Calculated properties

Crystal  System  Functional  Remark  Mean bond length of oxygen with 2 cation neighbours on the positively polarised face [Å]  Average Bader charge on O atoms bonded to 2 cations at the positively polarized surface [e]  Mean bond length of oxygen with 3 cation neighbours on the positively polarised face [Å]  Average Bader charge on O atoms bonded to 3 cations at the positively polarized surface [e]  Mean bond length of oxygen with 4 cation neighbours on the positively polarised face [Å]  Average Bader charge on O atoms bonded to 4 cations at the positively polarized surface [e]
slab model of the orthorhombic Pca21 Hf0.5Zr0.5O2 (100) surface (free-standing, 6 cation layers)  polar axis c, Hf and Zr in alternate planes, with 1 × (O added as a peroxide) on each face per 26 Å² cell  r2SCAN+rVV10  not checked against measurements  2.01  -1.24  2.10  -1.31  2.23  -1.34